When a Ca atom occupying a Ge lattice site in cristobalite-like germanium diselenide [I-42d] is calculated with G0W0 from r2SCAN + r2SCAN+rVV10 relaxation energies (remark: not converged with the cell's size; not checked against measurements), the (-2/0) charge transition level above the VBM is 1.35 eV.